Simulation summary

RPBE on r2SCAN geometries run on AuAl2 (space group Fm-3m), calcium diffusion by exchange with a vacancy, replacing aluminum, with an aluminum-site vacancy as its partner (remark: not checked against measurements; activation energies built on it missed their lab check) finished: migration barrier (in all three dimensions) = 1.12 eV, top of the highest hop in which the guest moves (above the lowest guest-vacancy pair) = 1.12 eV
optB86b-vdW run on a 6-layer stack of WS2 in AbA CaC AbA BcB CaC AbA stacking, sites lettered from the bottom, anions in capitals (remark: not checked against measurements) finished: valence band maximum relative to the vacuum above = -5.418 eV, conduction band minimum relative to the vacuum above = -4.390 eV
HSE06 on r2SCAN geometries run on amorphous mixed oxide of indium, gallium and zinc in the atomic proportions 5:1:6, Ga atom (bonded to 4 O at 1.82 to 1.94 Å), defect-free quenched configuration #5 (remark: such values missed their lab check; a learned potential made the glass) finished: quadrupole coupling C_Q of ⁷¹Ga = 23.3 MHz
r2SCAN+rVV10 run on α-AlF3(01-12) with one added AlF3 unit, ligand transfer F* + Zn(acac)2 → acac* + ZnF(acac), which hands acac to the added Al atom (originally bonded to 5 F), 1.92 nm² cell (remark: not checked against measurements) finished: energy of the most strongly bound state found (relative to the separated reactants) = -2.96 eV
r2SCAN+rVV10 run on pristine Ru(0001), band of the symmetric W-F stretch of F bonded to Ru and W (one mode per cell) at the reacting site before the step WF4* → WF3* + F* (earlier: WF6 dissociates at its bond to F, then the fragment gives F to the face), lateral cell size 1.0 nm² (remark: such values missed their lab check in r2SCAN+rVV10) finished: harmonic wavenumber = 553 cm-1
LC-ωPBE-D3(BJ)/SMD//B3LYP-D4 run on the aqueous cleavage of the Ge-Si bond of GeH2F-SiH3 (a cluster model of SiGe) by F⁻, 3 further explicit waters, etchant at 1 mol/L, direct path with no adduct (remark: this method missed its lab check; ωB97M-V's barriers for Ge and SiGe are far above those from measured etch rates) finished: Gibbs energy barrier at 25 °C (largest rise from the reactants or any minimum reached first) = 164.5 kJ/mol, log10 of the Eyring rate per bond in s⁻¹ (25 °C, 1 mol/L of etchant) = -16.0
LAK with a full core hole on r2SCAN geometries run on amorphous mixed oxide of indium, gallium and zinc in the atomic proportions 4:1:1, O atom (neighbours Ga at 1.85 Å (which has 4 O), In at 2.06 Å (5 O), In at 2.14 Å (5 O); 2.33 Å from the defect) at an O vacancy (charge +2; the missing O was bonded to 2 In and 1 Ga; nearest metals In at 2.5 Å, Ga at 2.6 Å, In at 2.6 Å, In at 3.2 Å and In at 3.5 Å), 1 eV line broadening, absolute energy scale set by the measured peak of ZnO (remark: not checked against measurements; a learned potential made the glass) finished: peak cross-section of the O K-edge absorption (1st of 3 peaks) = 1.27 Mb, peak cross-section of the O K-edge absorption (2nd of 3 peaks) = 0.64 Mb, peak cross-section of the O K-edge absorption (3rd of 3 peaks) = 0.44 Mb
harmonic transition-state theory on RPBE//rev-vdW-DF2 run on reaction MoCp2Cl2* → MoCpCl2* + (Cp)* on Mo(110) precovered with 14.3 Al per nm², simulation cell of 1.75 nm² in the surface plane (remark: only an estimate, as no saddle converged; may be too fast, as any rise to the separated fragments isn't counted) finished: log10 of the forward rate constant in s⁻¹ (200 °C) = 2.8, log10 of the forward rate constant in s⁻¹ (300 °C) = 4.5, log10 of the forward rate constant in s⁻¹ (400 °C) = 5.7, log10 of the reaction probability per collision from the gas (300 °C) = -9.4
ωB97M-V without VV10//ωB97X-D3(BJ) run on gaseous Sc(SMe)3, name: tris(methanethiolato)scandium finished: dipole moment = 1.56 D
PBEsol run on 8-formula-unit SrTiO3 perovskite supercell with 1 Na substituted for Sr and 1 Ta for Ti, one SQS configuration, stress-free cell, SG Cm, axes ordered a ≤ b ≤ c (pseudocubic), single domain, 0 K, fixed strain (remark: the same calculation in r2SCAN+rVV10 missed its lab check; a very soft mode makes the permittivity uncertain along one axis; the cell is polar, so this may be a frozen ferroelectric's response; omits the quantum motion that keeps real SrTiO3 non-polar) finished: lowest principal static permittivity = 83.7, middle principal static permittivity = 133, highest principal static permittivity = 189
HISS + transition-state theory with r2SCAN prefactors run on O vacancy binding two H atoms in amorphous In-Ga-Zn-O (In:Ga:Zn = 5:1:3), per-site values, averaged (remark: a learned potential made the glass; not checked against measurements; a larger cell would probably lower r2SCAN's barrier at most sites) finished: log10 of the lowest-barrier hop's rate per second (charge 0, from two H on metals to H2, at 250 °C) = 0.5
r2SCAN run on Re (space group P63/mmc), Sn impurity (remark: this method missed its lab check on differences between solutes) finished: equilibrium activation energy of diffusion by vacancies, from its most stable site = 4.73 eV
B3LYP-D4/C-PCM with 12 explicit outer waters run on [Fe(C2H3N3)2(OH)(H2O)3]2+ in water, octahedral, sextet, ligand bound by 2 ring N, protonated at ring N ×2; ligand, in any protonation state: 1,2,4-triazole finished: mean bond length from Fe to the ligand's ring N = 2.140 Å, mean bond length from Fe to hydroxide = 1.855 Å, mean bond length from Fe to water = 2.120 Å, number of hydrogen bonds donated to the outer waters = 8, number of hydrogen bonds accepted from the outer waters = 2
DD-PBE0 on HSE06 geometries run on wurtzite GaN (space group P63mc), arsenic substituting for nitrogen next to arsenic substituting for nitrogen (AsN–AsN), charge +1, spin 1/2, about Cs symmetry, nucleus: Ga with 3 N at 1.92 to 1.93 Å and 1 As at 2.28 Å, 2.28 Å from the atom with the most spin, mean of 2 alike finished: quadrupole coupling eQVzz/h of ⁶⁹Ga = 13.2 MHz, net spin on the atom (in its Voronoi cell) = 0.002 electrons
harmonic transition-state theory on RPBE//rev-vdW-DF2 run on reaction Rh(MeCp)(chd)* + O* → Rh(MeCp)* + cyclo[CH(O)CHCH2CH2CHCH]* on Rh(100), chd: 1,3-cyclohexadiene (remark: an adsorbed state has a lower form, perhaps behind a barrier; the path may rise further; only an estimate, as no saddle converged) finished: log10 of the forward rate constant in s⁻¹ (200 °C, per site at unit coverages) = 1.4, log10 of the forward rate constant in s⁻¹ (300 °C, per site at unit coverages) = 3.1, log10 of the forward rate constant in s⁻¹ (400 °C, per site at unit coverages) = 4.4
LDA run on 8-formula-unit BaZrO3 perovskite supercell with 1 Ga substituted for Zr and 1 F for O, lowest-energy config. found, stress = 0, SG P1, pseudocubic a ≤ b ≤ c (remark: the same calculation in r2SCAN+rVV10 missed its lab check; functionals disagree on whether it's polar; the cell is polar, so this may be a frozen ferroelectric's response; its symmetry isn't settled) finished: soft-mode frequency along a = 118 cm-1, soft-mode frequency along b = 118 cm-1, soft-mode frequency along c = 111 cm-1, soft-mode share of the ionic permittivity along a = 0.14, soft-mode share of the ionic permittivity along b = 0.17, soft-mode share of the ionic permittivity along c = 0.25